[DFT-PBEsol] Ti₃MoAl₂ (space group P-3m1): resistivity ρ at 300 K = 61.3 μΩ cm
[DFT-r2SCAN] ZrZn (space group Pm-3m): resistivity ρ at 300 K = 28.2 μΩ cm
[DFT-r2SCAN] Sc₃Ir₄Al (space group Pmmm): resistivity ρ at 300 K = 6.0 μΩ cm
[DFT-r2SCAN] SrAg₂In₃ (space group C2/m): resistivity ρ at 300 K = 26.5 μΩ cm
[DFT-r2SCAN] ScHf₅N₆ (space group C2/m): resistivity ρ at 300 K = 15.9 μΩ cm
[DFT-r2SCAN] ScZr₂Bi (space group Cmcm): resistivity ρ at 300 K = 80.9 μΩ cm
[DFT-PBEsol] TaSn₂ (space group Fddd): resistivity ρ at 300 K = 53.7 μΩ cm
[DFT-PBEsol] Hf₄ZrN₅ (space group I4/m): resistivity ρ at 300 K = 12.4 μΩ cm
[DFT-r2SCAN] BaAg₃Al₅ (space group Cmcm): resistivity ρ at 300 K = 33.8 μΩ cm
[DFT-PBEsol] CdIn₅O₈ (space group F-43m): resistivity ρ at 300 K = 33.5 μΩ cm
[DFT-r2SCAN] LaGeSb (space group Cmcm): resistivity ρ at 300 K = 21.9 μΩ cm
[DFT-r2SCAN] CaZrSb (space group P4/nmm): resistivity ρ at 300 K = 27.4 μΩ cm
[DFT-PBEsol] HfNb3C4 (space group C2/m): resistivity ρ at 300 K = 21.9 μΩ cm
[DFT-r2SCAN] ScCuGa₅ (space group P4/mmm): resistivity ρ at 300 K = 17.9 μΩ cm
[DFT-r2SCAN] NdMg₅Sb₄ (space group P-3m1): resistivity ρ at 300 K = 58.3 μΩ cm
[DFT-r2SCAN] Pm₂Mg₃Hg₃ (space group R3m): resistivity ρ at 300 K = 25.3 μΩ cm